1. Y3SiC (Pm-3m), on the lattice of Sc3SiC: r²SCAN electronic density of states near the Fermi level (within about 0.2 eV) 0.303 states/eV per atom
2. In$_3$NPAs (P3m1), at 1 GPa: rMS-RPBEl electronic density of states near the Fermi level (within about 0.2 eV) 0.111 states/eV per atom
3. ZnBe$_3$SeTe$_3$ (Pm), -1% biaxial strain in the (100) plane: MVS calculated electronic band gap 2.32 eV
4. CsRb$_2$KS$_2$ (P$\bar{4}$m2), +2.4% uniaxial strain along [100]: rev-vdW-DF2 calculated E$_g$^dir 1.828 eV
5. AlGa$_2$P$_2$As (Cm): GGA-PBEsol average volume per atom 21.0 Å³ per atom
6. Al5N2AsSb2 (R3m): r²SCAN (remark: doubtful: it relaxed to a cell whose proportions differ from the given one's by over 8%) electronic density of states near the Fermi level (within about 0.2 eV) 0.177 states/eV per atom, elastic stiffness constant C$_{11}$ 10.89 GPa, elastic stiffness constant C$_{12}$ 99.81 GPa, elastic stiffness constant C$_{13}$ 60.41 GPa, elastic stiffness constant C$_{33}$ 180.1 GPa, elastic stiffness constant C$_{44}$ 24.07 GPa
7. TiAg$_4$Te$_2$S$_2$ (C2): PET-OMat-S (machine-learned potential) formation energy from the elements -0.39 eV atom⁻¹
8. Zn$_2$CdMgTe$_3$Se (Cm): MGGAC electron effective mass 0.19 mₑ
9. Ti2CuIn (P4/mmm): PET-OMat-S (machine-learned potential) formation energy from the elements -0.10 eV atom⁻¹
10. FeAu2Cu (P4/mmm): PBEsol+DMFT long-time d-shell moment in the paramagnet (maximum over sites) 2.677 μB, largest unscreened (instantaneous) d-shell local moment 2.802 μB
11. AlIrZrMg (F$\bar{4}$3m): TM electron effective mass 1.27 mₑ
12. In$_2$ZnGeO$_6$ (R3): MACE-MPA-0 (machine-learned potential) formation energy from the elements -1.69 eV atom⁻¹